{"compound": "Ca3NSb", "space_group": "Pm-3m", "method": "PBEsol", "remark": "without LO-TO splitting", "top zone-centre optical mode [cm⁻¹]": 317}
{"compound": "MoPt2", "space_group": "Immm", "system": "-1% uniaxial strain along [100]", "method": "MEAM (force field)", "remark": "without LO-TO splitting", "top zone-centre optical mode [cm⁻¹]": 205}
{"compound": "Ba4PI4Br", "space_group": "C2/m", "system": "+1.6% biaxial strain in the (100) plane, other dimensions held", "method": "PBEsol", "remark": "without LO-TO splitting", "top zone-centre optical mode [cm⁻¹]": 197}
{"compound": "SrCu2O3", "space_group": "Pmmn", "method": "r²SCAN", "remark": "without LO-TO splitting", "top zone-centre optical mode [cm⁻¹]": 617}
{"compound": "vanadium(V) sulfide (V₂S₅)", "space_group": "P2₁/m", "system": "+1% (001) biaxial strain", "method": "r²SCAN+D3(BJ)", "remark": "without LO-TO splitting", "top zone-centre optical mode [cm⁻¹]": 559}
{"compound": "SiNH₆F", "space_group": "R3m", "method": "r²SCAN+D3(BJ)", "remark": "without LO-TO splitting", "top zone-centre optical mode [cm⁻¹]": 2941}
{"compound": "AgTa₂Br₁₂", "space_group": "P1̄", "method": "rVV10", "remark": "without LO-TO splitting", "top zone-centre optical mode [cm⁻¹]": 240}
{"compound": "BiNi₄In₄Sb₃", "space_group": "P4̄3m", "method": "LDA", "remark": "without LO-TO splitting", "top zone-centre optical mode [cm⁻¹]": 195}
{"compound": "NbVW", "space_group": "P4/nmm", "method": "MACE-MPA-0 (machine-learned potential)", "remark": "without LO-TO splitting", "top zone-centre optical mode [cm⁻¹]": 270}
{"compound": "2H-metallic silver", "method": "PET-OMAD-S (machine-learned potential)", "remark": "without LO-TO splitting", "top zone-centre optical mode [cm⁻¹]": 171}
{"compound": "In₃N₂P", "space_group": "P3m1", "system": "under uniaxial strain of +3% in the [112̄0] direction, other dimensions fixed", "method": "PBEsol", "remark": "without LO-TO splitting", "top zone-centre optical mode [cm⁻¹]": 519}
{"compound": "Al₄GdY", "space_group": "F4̄3m", "method": "PBEsol", "remark": "without LO-TO splitting", "top zone-centre optical mode [cm⁻¹]": 394}